Computed values

1. β-Ga2O3 (space group C2/m), substitutional K on the Ga site, charge +1, spin 3/2, on the Ga site with 4 O at a mean 1.84 Å, about C1 symmetry, nucleus: O with 2 Ga at 1.86 to 1.88 Å and 1 K at 2.31 Å, 3.84 Å from the atom with the most spin: PBEsol on HSE06 geometries (remark: a lower, rearranged state exists) isotropic ¹⁷O hyperfine coupling a -12.5 MHz, axial ¹⁷O hyperfine coupling b (A∥ = a + 2b) -29.7 MHz, net spin on the atom (in its Voronoi cell) 0.575 electrons
2. diamond:Tl (Fd-3m host, 1.56% Tl occupancy of the C sites, 2.8×10²¹ dopants per cm³), periodically doped with neutral impurities, r2SCAN cell parameters from before doping, excluding SOC: TASK on r2SCAN geometries (remark: not checked against measurements; the valence band edge is ill-defined) calculated mean energy of the second-lowest minority-spin impurity band in the gap (above the valence band edge) 1.14 eV, calculated bottom of the second-lowest minority-spin impurity band in the gap (above the valence band edge) 0.96 eV, calculated top of the second-lowest minority-spin impurity band in the gap (above the valence band edge) 1.47 eV, filling of the second-lowest minority-spin impurity band in the gap 53 %, share on Tl of the second-lowest minority-spin impurity band in the gap 25 %, share on Tl's neighbors of the second-lowest minority-spin impurity band in the gap 35 %
3. rupture of the Si-N bond of Si(NHSiH3)3-NH2 (cluster model of silicon nitride) in aqueous solution by the anion HO2⁻ with its O-O bond kept, with 3 extra explicit water molecules and 1 M etchant, via an associative route: ωB97M-V/SMD//B3LYP-D4 (remark: this method missed its lab check) Gibbs energy of the reactant complex relative to the separated reactants (25 °C) 16.4 kJ/mol, Gibbs energy of the first transition state relative to the separated reactants (Si-O forms, 25 °C) 38.3 kJ/mol, Gibbs energy of the first intermediate relative to the separated reactants (adduct, 25 °C) 20.5 kJ/mol, Gibbs energy of the second transition state relative to the separated reactants (H transfer, 25 °C) 44.4 kJ/mol, Gibbs energy of the second intermediate relative to the separated reactants (adduct, 25 °C) 12.8 kJ/mol, Gibbs energy of the product complex relative to the separated reactants (25 °C) -26.7 kJ/mol
4. AlN, substitutional Ni on the Al site, charge -2, spin 1/2, about Cs symmetry, nucleus: N with 4 Al at 1.88 to 1.90 Å, 3.18 Å from the atom with the most spin: HSE06 principal ¹⁴N hyperfine value (smallest in size) 1.92 MHz, principal ¹⁴N hyperfine value (middle in size) 1.92 MHz, principal ¹⁴N hyperfine value (largest in size) 3.40 MHz, core-polarization part of the isotropic ¹⁴N hyperfine coupling -0.28 MHz
5. α-quartz SiO2 (space group P3221), complex formed by substitutional Zr on the Si site and an interstitial Cu atom, charge +1, atom: Zr with 4 O at 1.91 to 2.00 Å, part of the defect: r2SCAN ΔSCF (remark: such values missed their lab check, which had only other elements) core-level Zr 3d binding-energy shift (relative to Zr on Si's site at charge 0) 1.02 eV, initial-state part of the Zr 3d shift (relative to Zr on Si's site at charge 0) 1.27 eV, final-state (screening) part of the Zr 3d shift (relative to Zr on Si's site at charge 0) -0.25 eV
6. m-HfO2, complex formed by substitutional Mg on the Hf site and substitutional Sc on the Hf site, charge 0, spin 1/2, about C1 symmetry, nucleus: O with 1 O at 1.33 Å, 1 Mg at 2.28 Å and 1 Hf at 2.31 Å, 1.33 Å from the atom with the most spin: PBEsol on HSE06 geometries (remark: the sign means little, as η is near 1) quadrupole coupling eQVzz/h of ¹⁷O 13.5 MHz
7. bixbyite-structure In2O3(111) surface hydroxylated with 3.4 bridge-bonded OH per nm², reaction O-H* + InMe2(dmp) → O-InMe(dmp)* + CH4 (first ligand exchange; dmp = 3-dimethylaminopropyl), 1.78 nm² surface cell: r2SCAN+rVV10 H-C distance at the transition state (a bond that the reaction forms) 1.38 Å, In-O distance at the transition state (a bond that the reaction forms) 3.48 Å, O-H distance at the transition state (a bond that the reaction breaks) 1.27 Å, In-C distance at the transition state (a bond that the reaction breaks) 2.50 Å, lower bound on the transition state's imaginary frequency 1208 cm-1
8. interstitial N transport along the Σ3 (112)[1-10] symmetric tilt grain boundary of CsCl-prototype RhAl: r2SCAN (remark: not checked against measurements) migration barrier (along [1-10]) 1.54 eV, migration barrier (along [11-1]) 1.91 eV, migration barrier in the easiest direction minus the bulk's 1.30 eV, migration barrier in the easiest direction minus the bulk's, plus the segregation energy -0.77 eV
9. amorphous In-Zn oxide (In:Zn = 1:2), O atom (bonded to 2 In and 2 Zn; 3.57 Å from the defect) at an O vacancy (charge +2; the missing O was bonded to 5 Zn; nearest metals Zn at 2.0 Å, Zn at 2.1 Å, Zn at 2.1 Å, Zn at 2.5 Å and Zn at 2.5 Å): r2SCAN (remark: not checked against measurements; a learned potential made the glass; includes a lasting rearrangement of the glass; without the cell's charged background, about 0.2 eV higher per unit of positive charge; with the core hole its sign may differ) initial-state O 1s binding-energy shift (relative to its element's mean in the defect-free film) 0.05 eV, initial-state O 1s binding-energy shift (relative to the same atom without the defect) -0.07 eV
10. layered hexagonal (held flat) AlN with Sr on 8.33% of the cation sites and Hf on 8.33% of the cation sites, stress-free, one quasi-random Al40Sr4Hf4N48 cell: r2SCAN+rVV10 volume per cation site 21.79 Å³, c/a ratio 1.275
11. clean hexagonal La2O3(0001), surface O atom (bonded to 4 La; 0.9 Å below the adsorbate-free surface's top heavy atom) beside reacted SiMe3Cl (split into C3H9Si (on O) and Cl (on La)), θ = 0.83 nm⁻²: r2SCAN ΔSCF on r2SCAN+rVV10 geometries (remark: its lab check passed, but had no case like this; the substrate's O line converged slowly; other products may be lower; a little less sure, as it converged slowly) core-level O 1s binding-energy shift (relative to the substrate's own line) -0.09 eV, final-state (screening) part of the O 1s shift (relative to the substrate's own line) 0.13 eV
12. Ni/Cu(111) (single adatom, B step, triangular microfacet): transition-state theory on PBEsol with r2SCAN+rVV10's prefactor (remark: the same calculation in r2SCAN+rVV10 missed its lab check on barriers; the prefactor is assumed, and may be tenfold off; only a scale, as the barrier is under 3 kT) rate per path of descending the step by exchange (100 °C) 1.1e+11 s⁻¹, rate per path of descending the step by exchange (250 °C) 2.6e+11 s⁻¹, rate per path of descending the step by exchange (400 °C) 4.2e+11 s⁻¹
13. (2×1)-reconstructed Ge(100) surface with each dimer atom capped by a single Br, etch step (*Ge)2(*GeBr)GeBr + HCl(g) → (*Ge)2GeBrCl + *GeHBr (HCl breaking the Ge-Ge dimer bond), 1.28 nm² surface cell: RPBE//r2SCAN+rVV10 (remark: r2SCAN+rVV10 missed its lab check on barriers) activation barrier (from the adsorbed state) 2.44 eV, transition-state energy (relative to the separated reactants) 2.45 eV, reverse barrier 0.99 eV
14. amorphous In-Zn mixed oxide with a molar In-to-Zn ratio of 5:1, In atom (bonded to 6 O at 2.10 to 2.49 Å), defect-free, melt-quenched sample 3: HSE06 on r2SCAN geometries (remark: such values missed their lab check, which had only other elements; a learned potential made the glass) quadrupole coupling C_Q of ¹¹⁵In 336 MHz
15. Ge dangling bond back-bonded to three Ge atoms near the GeO2/Ge(001) interface, 0.9 Å into the Ge from interface 1, total charge 0, reaction: Ge• + H2O → Ge-OH + H: r2SCAN (remark: one path at one site in one model; the bonds that change differ from those named; the released atom ends up bonded, not free; may include a change elsewhere in the stack; not checked against measurements) reverse barrier 0.39 eV
16. migration of the N atom from a deeper site toward the Al-terminated (110) surface of Al3Ti, 7 N adatoms per cell (10.0 nm⁻²), the most weakly bound one resurfacing from its preferred site at most 2.15 Å deep to its preferred surface site while the rest remain adsorbed: BEEF-vdW on rescaled rev-vdW-DF2 geometries (remark: not checked against measurements; the layer reconstructs the surface, and other reconstructions may be lower; a whole plane shifted sideways, so it may depend on the slab's size; metastable, as a structure with a displaced host atom lies lower; the highest saddle may be that of a move along the surface; the saddle leads to a state with a displaced host atom; not the effective barrier, as the route passes a lower minimum that would trap the atom) energy of the saddle point relative to the starting site (without zero-point energy) 1.04 eV
17. HI* dissociation to H* + I* on Si-terminated NbSi2(10-12) at a preadsorbed F density of 7.8 nm⁻², surface cell area 1.53 nm²: harmonic transition-state theory on RPBE//rev-vdW-DF2 (remark: the layer has a lower arrangement that the search missed; the barrier may be too high, as the path starts above the reactants' lowest state; the surface itself rearranges; counts from the reactant's rearranged layer; the top may be too high, as its layer is in a higher form than the reactant's; any barrier to entering the layer is left out) log10 of the reaction probability per collision from the gas (300 °C, if the layer doesn't block it) -10.5
18. gas-phase oxidative addition Rh(MeCp) + CH3CH2I → Rh(C2H5)(MeCp)I: r2SCAN-D4//ωB97X-D3(BJ) (remark: the same calculation in ωB97M-V missed its lab check on transition metals' reaction enthalpies) reaction enthalpy at 298 K -301.7 kJ/mol
19. 4H-SiC, complex formed by substitutional Cl on the C site and substitutional Sc on the Si site, 4H polytype, charge +1, spin 1/2, on the quasi-cubic site of C and the quasi-cubic site of Si, about Cs symmetry, nucleus: Si with 4 C at 1.89 to 1.90 Å and 1 Si at 2.61 Å, 2.61 Å from the atom with the most spin, mean of 2 alike: PBEsol on HSE06 geometries net spin on the atom (in its Voronoi cell) 0.055 electrons
20. Co substituting for Ti at the coincidence interface of C54 TiSi2(001) with Ti-terminated TiN(111), 1 solute per 1.38 nm², 7:19 surface-cell coincidence, twist 4.2°, TiN strain -3.1% and -3.6%, axes set so that a < b < c: PBEsol (remark: the same calculation in r2SCAN missed its lab check; an idealized interface, with no sites tried inside the TiN; the host has moments that may be an artifact; the interface was relaxed in a higher electronic state; the fracture surfaces are metastable; the conductor would break within itself first) Rice-Wang change in the work of separation per solute atom (negative if embrittling) (solute on the TiSi2 fracture surface) -0.24 eV
21. gas-phase reaction SiH3Br + H2 → SiH4 + HBr: CCSD(T)//ωB97X-D3(BJ) reaction enthalpy at 298 K 70.5 kJ/mol
22. the gas-phase abstraction Ni(EtCp)2 + CH3 → Ni(cyclo[C(CHCH3)CHCHCHCH])(EtCp) + CH4: PBE0-D3(BJ)//ωB97X-D3(BJ) (remark: the same calculation in ωB97M-V missed its lab check on activation energies; spin-contaminated; part of the path wasn't followed, so the barrier may be higher) activation enthalpy at 298 K (from separated reactants, doublet path) 10.8 kJ/mol
23. F at an O vacancy near the interface of SiO2 with the polar faces of 4H-SiC, 2.6 Å into a-SiO2 from interface 1, SiO2/4H-SiC(0001) (Si face): r2SCAN (remark: one site in one model; the passivant doesn't stay bonded at the defect; a nearby site is lower; a lower state of another sort isn't counted; not checked against measurements) binding energy (positive if bound) relative to interstitial F 3.2 Å into the amorphous SiO2 (Fermi level at mid-gap of 4H-SiC) 2.75 eV
24. V_O–H pair near the SiO2/GaN heterointerface on the polar faces, 5.8 Å into amorphous SiO2 from interface 1 (Ga face, (0001), of GaN): HISS (remark: one site in one model; the same calculation in HSE06 missed its lab check) transition level above valence band of GaN (+1/-1) 3.39 eV